First-principles data

Compound & Symmetry & Case & Functional & Remark & Result \\
\hline
La3Cu3Bi4 & I-43d & - & r2SCAN+rVV10 and r2SCAN & - & average electronic contribution to the dielectric constant 25.27 \\
CaGeF & R-3m & absolute temperature 600 K & r²SCAN & - & lattice thermal conductivity along the a axis 2.1 W/m·K; κL,b 2.1 W/m·K; lattice thermal conductivity κl in the c direction 2.0 W/m·K \\
Sc2Pt3Si2 & Pbam & - & r2SCAN + spin-orbit coupling & The undoped crystal's own electrons and holes change the coefficient by 10 μV/K or more up to 10²¹ per cm³ at 300 K, up to 10²¹ at 600 K and up to 10²¹ at 900 K, and the second set's often at heavier doping and lower temperature too. Those values hang on the overlap, and on giving electrons and holes the same relaxation time. HSE06 gives these bands no gap & undoped Seebeck coefficient at 300 K 10 μV K⁻¹; undoped Seebeck coefficient at 600 K 12 μV K⁻¹; undoped Seebeck coefficient at 900 K 10 μV K⁻¹ \\
Ca2AuAs & Fm-3m & - & r²SCAN & - & Ca phonon band center 157 1/cm; Au phonon band center 46 1/cm; As phonon band center 112 1/cm \\
copper chromium selenide Cu3CrSe4 & P-43m & - & r²SCAN & - & average volume per atom 22 Å^3/atom \\
strontium nitride SrN2 & I4/mmm & - & r²SCAN & - & rms thermal displacement of Sr atoms parallel to c at 298 K 0.084 Å; root-mean-square displacement of strontium perpendicular to the c axis at 298 K 0.091 Å; rms thermal displacement of N atoms parallel to c at 298 K 0.090 Å; root-mean-square displacement of nitrogen perpendicular to the c axis at 298 K 0.106 Å \\
magnesium cobalt oxide Mg6CoO8 & Fm-3m & - & r2SCAN+U & without LO-TO splitting & highest Γ-point phonon frequency 591 1/cm \\
Sr2CeO4 & Pbam & electrons & HSE06 + spin-orbit coupling & The electrons are so heavy that they may hop rather than move in bands, which the calculation assumes & Seebeck coefficient at 900 K and a carrier concentration of 1e+18 cm⁻³ -847 μV K⁻¹; Seebeck coefficient at 900 K and a carrier concentration of 1e+19 cm⁻³ -649 μV K⁻¹; Seebeck coefficient at 900 K and a carrier concentration of 1e+20 cm⁻³ -450 μV K⁻¹; Seebeck coefficient at 900 K and a carrier concentration of 1e+21 cm⁻³ -251 μV K⁻¹ \\
SrMn4O8 & C2/m & at 300 K & r2SCAN+U & - & phonon thermal conductivity (κph) 11 W/m·K; isotope-pure lattice thermal conductivity (LTC) 11 W/m·K; lattice thermal conductivity of a polycrystal with 100 nm grains 8.0 W/m·K; phonon thermal diffusivity 5.0 mm²/s; CV per unit volume 2.19 MJ/(m³ K); Cv-weighted anharmonic phonon linewidth as % of frequency 1.2 \\
cesium copper silver arsenide Cs4CuAgAs2 & C2/m & - & r2SCAN+rVV10 & without LO-TO splitting & highest Γ-point phonon frequency 265 1/cm \\
SrMoSiO5 & C2/c & - & r2SCAN+U & - & average volume per atom 13 Å^3/atom \\
barium strontium rhodium oxide Ba3SrRhO6 & R-3c & - & r²SCAN & without LO-TO splitting & highest Γ-point phonon frequency 531 1/cm \\
Fe4TeSe3 & Amm2 & - & r2SCAN+rVV10 & may be too low, without LO-TO splitting & frequency of the highest phonon mode 278 1/cm \\
BaAs2 & Pc & - & r2SCAN+rVV10 & - & calculated Eg of the non-polar reference phase 0.61 eV \\
NiMoO4 & Cmcm & - & r2SCAN+U & - & ΔE_hull 11 meV per atom; D_calc 4.77 g/cm^3 \\
orthorhombic CaCl2 & Pnnm & - & r2SCAN+rVV10 & - & vibrational contribution to the free energy at 50 K 29 meV per atom; vibrational contribution to the free energy at 100 K 24 meV per atom; vibrational contribution to the free energy at 200 K 3 meV per atom; vibrational contribution to the free energy at 298 K -28 meV per atom; vibrational contribution to the free energy at 600 K -169 meV per atom; vibrational contribution to the free energy at 1000 K -416 meV per atom \\
SrCu(SeO3)2 & C2/c & absolute temperature 300 K & r²SCAN & - & lattice thermal conductivity along the a axis 2.1 W/m·K; κL,b 3.6 W/m·K; lattice thermal conductivity κl in the c direction 2.7 W/m·K \\
ordered Al2CSe0.5S0.5 & I-4 & hole carriers & r2SCAN + spin-orbit coupling & - & maximum power factor per unit relaxation time (PF/τ) at 300 K 25 ×10¹⁰ W/(m K² s); maximum power factor per unit relaxation time (PF/τ) at 600 K 70 ×10¹⁰ W/(m K² s); maximum power factor per unit relaxation time (PF/τ) at 900 K 110 ×10¹⁰ W/(m K² s) \\
lithium bismuth fluoride LiBiF6 & R-3 & absolute temperature 300 K & r²SCAN & - & lattice thermal conductivity along the a axis 1.7 W/m·K; κL,b 1.7 W/m·K; lattice thermal conductivity κl in the c direction 2.0 W/m·K \\
layered double perovskite Cs4CdSb2Cl12 & - & hole carriers & r2SCAN + spin-orbit coupling & - & maximum power factor per unit relaxation time (PF/τ) at 300 K 15 ×10¹⁰ W/(m K² s); maximum power factor per unit relaxation time (PF/τ) at 600 K 19 ×10¹⁰ W/(m K² s); maximum power factor per unit relaxation time (PF/τ) at 900 K 23 ×10¹⁰ W/(m K² s) \\
silver zinc vanadium oxide AgZnVO4 & I-4 & - & r²SCAN & - & frequency of the most intense IR-active phonon 788 1/cm; intensity of the strongest IR band 2258 km/mol; infrared intensity sum 4850 km/mol; highest polar LO phonon frequency 897 1/cm \\
montroydite (HgO) & Pnma & - & r2SCAN+rVV10 & - & Hg phonon band center 91 1/cm; O phonon band center 379 1/cm \\
Ca(VO)2(PO4)2 & Fdd2 & absolute temperature 600 K & r2SCAN+U & - & lattice thermal conductivity along the a axis 2.1 W/m·K; κL,b 1.9 W/m·K; lattice thermal conductivity κl in the c direction 2.8 W/m·K \\
BaYGe4N7 & P63mc & mobile electrons & r2SCAN + spin-orbit coupling & - & maximum power factor per unit relaxation time (PF/τ) at 300 K 2.1 ×10¹⁰ W/(m K² s); maximum power factor per unit relaxation time (PF/τ) at 600 K 5.7 ×10¹⁰ W/(m K² s); maximum power factor per unit relaxation time (PF/τ) at 900 K 10 ×10¹⁰ W/(m K² s) \\